Compound & Case & Functional & Remark & Result \\
\hline
SiCl3CH3 adsorbed on Si-terminated Mo3Si(110) & - & rev-vdW-DF2 & - & C-H bond length within the adsorbate 1.10 Å; C-Si bond length within the adsorbate 1.84 Å; longest Si-Cl bond length within the adsorbate 2.08 Å \\
clean CoO(100) & reaction Co* + HCOOH(g) → Co(HCOO)* + H* (on O) at a top Co atom (originally bonded to 5 O), in-plane supercell area: 1.42 nm2 & r²SCAN+rVV10 & not checked against measurements & reaction energy of the ligand's uptake -1.59 eV \\
a-GaZnO (Ga:Zn = 1:1) & O atom (neighbours Ga at 1.89 Å (which has 4 O), Zn at 1.96 Å (3 O), Zn at 1.99 Å (4 O), Zn at 2.31 Å (4 O); 3.2 Å from the defect) at an O vacancy (charge +1; the missing O was bonded to 2 Ga and 1 Zn; nearest metals Zn at 1.9 Å, Ga at 2.1 Å, Ga at 2.3 Å, Ga at 3.2 Å and Zn at 3.2 Å) & HSE06 on r²SCAN geometries & not checked against measurements; a learned potential made the glass; it may ionize in a larger cell; this form is never the stable one in HSE06 & isotropic ¹⁷O hyperfine coupling -71.6 MHz; principal ¹⁷O hyperfine value (smallest in size) -65.6 MHz; principal ¹⁷O hyperfine value (middle in size) -65.9 MHz; principal ¹⁷O hyperfine value (largest in size) -83.3 MHz \\
the gas-phase reaction BMe2(OEt) → BMe(OEt) + Me & - & a collision-limit estimate on PBE0-D3(BJ) & not checked against measurements & log10 of an upper bound on the high-pressure rate constant in s⁻¹ (200 °C) -27.0; log10 of an upper bound on the high-pressure rate constant in s⁻¹ (300 °C) -19.0; log10 of an upper bound on the high-pressure rate constant in s⁻¹ (400 °C) -13.4 \\